Simulation summary

Q: What does AM05 give for the (0 0 1) face of alpha-Sr₂VO₄ (I4/mmm) (6.3-Å-thick slab)?
A: The density of states within about 0.2 eV of the Fermi level is 0.385 states/eV per atom, the spin polarisation near the Fermi level is 82.20 % and the largest spin moment on one atom is 0.631 μB.

Task: estimate the DFT (r2SCAN) result for FeSi-type RhSn.
Answer: density of states within about 0.2 eV of the Fermi level 0.264 states/eV per atom

Task: estimate the PW91 result for the (1 0 1) face of tetragonal MnSi₂ (I4/mcm) (9.0-Å-thick slab) (remark: doubtful).
Answer: density of states within about 0.2 eV of the Fermi level 0.796 states/eV per atom

Q: What does DFT (PBE) give for the (112̄0) face of WC-type MoP (8.0-Å-thick slab)?
A: The density of states within about 0.2 eV of the Fermi level is 0.923 states/eV per atom.

Task: estimate the DFT (PBEsol) result for the (1 0 0) face of orthorhombic TiSi (Cmmm) (7.2-Å-thick slab).
Answer: density of states within about 0.2 eV of the Fermi level 0.705 states/eV per atom

Q: What does DFT (PBE) give for the (11-20) surface of TiWN (P3m1) (6.0 Å film)?
A: The density of states within about 0.2 eV of the Fermi level is 0.684 states/eV per atom.

Q: What does DFT (PBE) give for orthorhombic CoCuSi₂ (Pmn2₁)?
A: The density of states within about 0.2 eV of the Fermi level is 0.342 states/eV per atom.

Task: estimate the DFT (PBEsol) result for the (0 1 0) face of monoclinic ordered TiSi₀.₅Ge₀.₅ (C2/m) (5.4-Å-thick slab).
Answer: density of states within about 0.2 eV of the Fermi level 0.889 states/eV per atom

Task: estimate the DFT (LDA) result for the (112̄0) face of NiAs-type VP (P6₃/mmc) (11.0-Å-thick slab).
Answer: density of states within about 0.2 eV of the Fermi level 0.901 states/eV per atom

Task: estimate the WC result for the (0 1 0) face of orthorhombic Hf₂TiC₃ (Immm) (9.0-Å-thick slab).
Answer: density of states within about 0.2 eV of the Fermi level 0.163 states/eV per atom

Q: What does DFT (LDA) give for tetragonal IrMn (P4/mmm)?
A: The density of states within about 0.2 eV of the Fermi level is 1.104 states/eV per atom, the mean Fermi velocity is 4.553 10⁵ m/s, the spin polarisation near the Fermi level is 0.62 % and the largest spin moment on one atom is 0.802 μB.

Task: estimate the DFT (r2SCAN) result for a thin (110)-oriented layer of RuAl (about 12 Å thick, with titanium in place of the outermost aluminum).
Answer: density of states within about 0.2 eV of the Fermi level 0.585 states/eV per atom

Q: What does DFT (LDA) give for the (1 0 0) face of tetragonal LaNi₂SnSi (I4mm) (8.5-Å-thick slab)?
A: The density of states within about 0.2 eV of the Fermi level is 0.656 states/eV per atom.

Task: estimate the DFT (PBEsol) result for the (0 1 0) face of orthorhombic ordered Zr₀.₅Ti₀.₅Si₂ (Amm2) (5.4-Å-thick slab).
Answer: density of states within about 0.2 eV of the Fermi level 0.795 states/eV per atom

Q: What does WC give for the (0 0 1) face of B20 NiSi (P2₁3) (9.0-Å-thick slab)?
A: The density of states within about 0.2 eV of the Fermi level is 0.354 states/eV per atom.

Q: What does DFT (PBEsol) give for orthorhombic Ti₂TaAl₃ (Pmmm)?
A: The density of states within about 0.2 eV of the Fermi level is 0.640 states/eV per atom, the shear modulus (Hill average) is 76.71 GPa and the Young's modulus (Hill average) is 193.7 GPa.

Task: estimate the optB88-vdW result for a freestanding sheet of trigonal NbSSe (P3̄m1) (number of layers: 1).
Answer: density of states within about 0.2 eV of the Fermi level 0.930 states/eV per atom

Q: What does DFT (PBEsol) give for the (110) surface of Al2MnCu (P4/mmm) (7.9 Å film)?
A: The density of states within about 0.2 eV of the Fermi level is 0.587 states/eV per atom, the spin polarisation near the Fermi level is -4.85 % and the largest spin moment on one atom is 2.835 μB.

Task: estimate the DFT (PBE) result for the (112̄0) face of hexagonal HfMoN₂ (P6̄m2) (8.9-Å-thick slab).
Answer: density of states within about 0.2 eV of the Fermi level 0.458 states/eV per atom

Task: estimate the DFT (LDA) result for the (1 0 0) face of orthorhombic SrZrAg₂Ga₂ (Imm2) (8.6-Å-thick slab).
Answer: density of states within about 0.2 eV of the Fermi level 0.775 states/eV per atom

Q: What does DFT (PBEsol) give for the (001) surface of HfNb2CN2 (Immm) (14.1 Å film)?
A: The density of states within about 0.2 eV of the Fermi level is 0.377 states/eV per atom.

Q: What does DFT (PBEsol) give for rhombohedral PdNi (R3̄m)?
A: The density of states within about 0.2 eV of the Fermi level is 1.578 states/eV per atom, the mean Fermi velocity is 2.955 10⁵ m/s, the spin polarisation near the Fermi level is -78.04 % and the largest spin moment on one atom is 0.862 μB.

Q: What does DFT (PBE) give for Rh?
A: The density of states within about 0.2 eV of the Fermi level is 1.293 states/eV per atom and the mean Fermi velocity is 6.134 10⁵ m/s.

Task: estimate the DFT (PBE) result for tetragonal NiAgIn₄ (I422).
Answer: density of states within about 0.2 eV of the Fermi level 0.481 states/eV per atom